DFT results

HSE06 run on interstitial O near the Al2O3/Ge(001) interface, 1.5 Å into the Ge from interface 2, the lower (001) face of Ge against Al2O3, bonded to 2 Ge at charge 0, bonded to 1 Al + 2 Ge at charge -2 (remark: one site in one model; this method missed its lab check) finished: isotropic Ge-73 hyperfine coupling of the atom with the most spin (charge state -1) = -305.5 MHz
HSE06 run on interstitial H near the HfO2/Ge(001) interface, lower Ge(001)/HfO2 interface 2, 2.3 Å into the Ge, charge +1 bonded to 2 Ge, charge -1 bonded to 1 Ge (remark: one site in one model; this method missed its lab check) finished: isotropic Ge-73 hyperfine coupling of the atom with the most spin (charge state 0) = -92.6 MHz
HSE06 run on regular Ge-Ge bond with an additional O atom near the interface of GeO2 on Ge(001) after nitridation of the GeO2, Ge side of interface 2, d = 1.1 Å (remark: one site in one model; this method missed its lab check) finished: isotropic Ge-73 hyperfine coupling of the atom with the most spin (charge state +1) = -175.8 MHz